Computed values

Calculations on the gas-phase dissociation GaCl(OMe)⁻ → Ga(OMe) + Cl⁻ with ωB97M-V//ωB97X-D3(BJ) (remark: not checked against measurements) yield an E_diss at 0 K of 1.23 eV.